Ti3PdSi4 [Pm], -1% biaxial strain in the (001) plane / PET-MAD-S 1.6 (machine-learned potential) / E(ε) − E(0) 2.047 meV/atom / direction-averaged in-plane stress σip (positive for tension) -2.222 GPa
cubic TiSrO3, -0.8% biaxial strain in the (001) plane / PET-OMat-S (machine-learned potential) / E(ε) − E(0) 1.764 meV/atom / direction-averaged in-plane stress σip (positive for tension) -2.904 GPa
delafossite InCuO2, +1.5% biaxial strain in the (0001) plane / GGA-PBE / E(ε) − E(0) 3.370 meV/atom / direction-averaged in-plane stress σip (positive for tension) 2.473 GPa
wurtzite GaP [P63mc], +1.2% shear strain between [11-20] and [0001] / PET-MAD-S 1.6 (machine-learned potential) / E(ε) − E(0) 0.396 meV/atom / shearing stress 0.513 GPa